Computed values

[r²SCAN] SrCuSi (No. 187): density of electronic states at εF = 0.50 per eV per atom
[r²SCAN] Ag5Cl5F2 (No. 12): density of electronic states at εF = 0.37 per eV per atom
[r²SCAN] Zr3Fe8Sn (No. 160): density of electronic states at εF = 0.37 per eV per atom
[r²SCAN] perovskite SrPdH3: density of electronic states at εF = 0.13 per eV per atom
[r²SCAN] NbNi2Pt2 (No. 15): density of electronic states at εF = 0.83 per eV per atom
[r²SCAN] Ba3Rh2In2 (No. 57): density of electronic states at εF = 0.61 per eV per atom
[r²SCAN] Ti7Bi4 (C2/m): density of electronic states at εF = 0.61 per eV per atom
[r²SCAN] Sc3MnGa3Ge2 (No. 189): density of electronic states at εF = 0.52 per eV per atom